First-principles data

## Zn/Si co-substituted wurtzite AlN with cation-site fractions of 8.33% Zn and 8.33% Si, (0001) film at +2% biaxial strain, one quasi-random Al40Zn4Si4N48 cell, single domain
DFT-r2SCAN results
remark: the same calculation in r2SCAN+rVV10 missed its lab check
piezoelectric modulus d33,f of a laterally clamped film along the surface normal: 5.35 pm/V

## polar orthorhombic (Pca21) ZrO2, (111) film at -3% biaxial strain, single domain, axis 1 the long one and 3 along the polarization as counted from fluorite
DFT-PBEsol results
remark: not checked against measurements
piezoelectric modulus d33,f of a laterally clamped film along the surface normal: -4.50 pm/V

## vacancy-compensated Ba-doped Pca2₁ ZrO₂, Ba on 6.25% of cation sites and vacancies on 3.12% of O sites, (111) film at -2% biaxial strain, one quasi-random Zr30Ba2O62 cell, single domain, axis 1 the long one and 3 along the polarization as counted from fluorite
DFT (LDA) results
remark: not checked against measurements
piezoelectric modulus d33,f of a laterally clamped film along the surface normal: -8.80 pm/V

## wurtzite-type GaN with gadolinium substituted on 50% of the cation sites, stress-free, one quasi-random Ga24Gd24N48 cell, single domain
DFT-r2SCAN results
remark: the same calculation in r2SCAN+rVV10 missed its lab check
d33,f (clamped film, along c): 12.66 pm/V

## wurtzite-type AlN with scandium substituted on 33.3% of the cation sites, (0001) film at -3% biaxial strain, one quasi-random Al32Sc16N48 cell, single domain
DFT-PBEsol results
remark: not checked against measurements
piezoelectric modulus d33,f of a laterally clamped film along the surface normal: 5.77 pm/V

## HfO₂ in space group Pca2₁ (No. 29), (011) film at +1% biaxial strain, single domain, axis 1 the long one and 3 along the polarization as counted from fluorite
DFT-r2SCAN results
remark: not checked against measurements
piezoelectric modulus d33,f of a laterally clamped film along the surface normal: -1.96 pm/V

## polar orthorhombic (Pca21) Hf0.5Zr0.5O2 with Gd on 6.25% of the cation sites and compensating vacancies on 1.56% of the O sites, (111) film at 0% biaxial strain, one quasi-random Hf15Zr15Gd2O63 cell, single domain, axis 1 the long one and 3 along the polarization as counted from fluorite
DFT-PBEsol results
remark: not checked against measurements
piezoelectric modulus d33,f of a laterally clamped film along the surface normal: -2.10 pm/V

## wurtzite-structure Al₀.₇₅Sc₀.₂₅N with 6.25% cation-site occupancy by zirconium and 2.08% charge-compensating metal-site vacancies, (0001) film at 0% biaxial strain, one quasi-random Al32Sc12Zr3N48 cell, single domain
DFT-PBEsol results
remark: the same calculation in r2SCAN+rVV10 missed its lab check
piezoelectric modulus d33,f of a laterally clamped film along the surface normal: 15.08 pm/V

## wurtzite-structure AlN with 6.25% cation-site occupancy by hafnium and 2.08% charge-compensating metal-site vacancies, (0001) film at +2% biaxial strain, one quasi-random Al44Hf3N48 cell, single domain
DFT-PBEsol results
remark: the same calculation in r2SCAN+rVV10 missed its lab check
piezoelectric modulus d33,f of a laterally clamped film along the surface normal: 10.05 pm/V

## wurtzite-structure Al₀.₇₅Sc₀.₂₅N with 6.25% cation-site occupancy by silicon and 2.08% charge-compensating metal-site vacancies, (0001) film at -1% biaxial strain, one quasi-random Al32Sc12Si3N48 cell, single domain
DFT-r2SCAN results
remark: the same calculation in r2SCAN+rVV10 missed its lab check
piezoelectric modulus d33,f of a laterally clamped film along the surface normal: 6.99 pm/V

## wurtzite AlN with Zn on 16.7% of the cation sites and Si on 16.7% of the cation sites, (0001) film at -1% biaxial strain, one quasi-random Al32Zn8Si8N48 cell, single domain
DFT-PBEsol results
remark: the same calculation in r2SCAN+rVV10 missed its lab check
piezoelectric modulus d33,f of a laterally clamped film along the surface normal: 2.83 pm/V

## Pca2₁ HfO₂ with 6.25% Ce on the cation sites, (111) film at +2% biaxial strain, one quasi-random Hf30Ce2O64 cell, single domain, axis 1 the long one and 3 along the polarization as counted from fluorite
DFT (LDA) results
remark: not checked against measurements
piezoelectric modulus d33,f of a laterally clamped film along the surface normal: -0.89 pm/V

## Ca/Si co-substituted wurtzite GaN with cation-site fractions of 8.33% Ca and 8.33% Si, (0001) film at +2% biaxial strain, one quasi-random Ga40Ca4Si4N48 cell, single domain
r2SCAN+rVV10 results
remark: this method missed its lab check
piezoelectric modulus d33,f of a laterally clamped film along the surface normal: 3.66 pm/V

## polar orthorhombic (Pca21) ZrO2 with Sr on 3.12% of the cation sites and compensating vacancies on 1.56% of the O sites, (001) film at -2% biaxial strain, one quasi-random Zr31SrO63 cell, single domain, axis 1 the long one and 3 along the polarization as counted from fluorite
r2SCAN+rVV10 results
remark: not checked against measurements; functionals disagree widely
piezoelectric modulus d33,f of a laterally clamped film along the surface normal: -2.74 pm/V

## vacancy-compensated La-doped Pca2₁ HfO₂, La on 6.25% of cation sites and vacancies on 1.56% of O sites, (111) film at +2% biaxial strain, one quasi-random Hf30La2O63 cell, single domain, axis 1 the long one and 3 along the polarization as counted from fluorite
DFT (LDA) results
remark: not checked against measurements
piezoelectric modulus d33,f of a laterally clamped film along the surface normal: -0.60 pm/V

## vacancy-compensated Al-doped Pca2₁ ZrO₂, Al on 6.25% of cation sites and vacancies on 1.56% of O sites, (111) film at 0% biaxial strain, one quasi-random Zr30Al2O63 cell, single domain, axis 1 the long one and 3 along the polarization as counted from fluorite
DFT-r2SCAN results
remark: not checked against measurements; functionals disagree widely
piezoelectric modulus d33,f of a laterally clamped film along the surface normal: -2.99 pm/V